monoclinic KFe3Cl8 (C2/m) by r2SCAN+U+rVV10 -> K 3p PDOS per atom integrated over occupied states 6.0, mean energy of the filled potassium 3p states measured from the Fermi level -12.83 eV, Fe 3d PDOS per atom integrated over occupied states 6.1, mean energy of the filled iron 3d states measured from the Fermi level -5.04 eV, Cl 3p PDOS per atom integrated over occupied states 5.6, mean energy of the filled chlorine 3p states measured from the Fermi level -3.08 eV